{"compound": "AuAlSe2", "space_group": "P42/m", "method": "DFT-r2SCAN", "average electron effective mass [m0]": 0.55}
{"compound": "Te3SeO8", "space_group": "C2", "method": "optB86b-vdW", "theoretical energy gap [eV]": 2.83}